- monoclinic ZrO2 (P21/c), As on O's site, charge +2, spin 1/2, on the O site with 3 Zr at a mean 2.09 Å, about C1 symmetry, nucleus: Zr with 6 O at 2.03 to 2.34 Å and 1 As at 2.86 Å, 2.86 Å from the atom with the most spin: PBEsol on HSE06 geometries (remark: this charge is never the stable one; the isotropic part lacks core polarization) ⁹¹Zr dipolar hyperfine term T (A∥ = a_iso + 2T) -10.0 MHz
- HZO (HfZrO4) (Pc, No. 7), complex of an oxygen-site vacancy and an aluminum-on-hafnium substitution (VO–AlHf), polar orthorhombic phase, Hf and Zr in alternate (001) planes, charge +2, spin 1/2, on the O site with 2 Hf and 2 Zr at a mean 2.19 Å, about C1 symmetry, nucleus: Zr with 6 O at 2.01 to 2.23 Å, 3.22 Å from the atom with the most spin: HSE06 (remark: the isotropic part lacks core polarization) ⁹¹Zr dipolar hyperfine term T (A∥ = a_iso + 2T) 0.21 MHz